When hexagonal NaSnP (space group P6_3mc, hexagonal) is calculated with the RPA on formation and cohesion (on PBEsol's orbitals), the cohesive energy in the random-phase approximation is 2.89 eV atom⁻¹.
We ran the RPA on formation and cohesion (on PBEsol's orbitals) on Zr2Cu (space group I4/mmm) and found that its cohesive energy in the random-phase approximation is 5.21 eV atom⁻¹.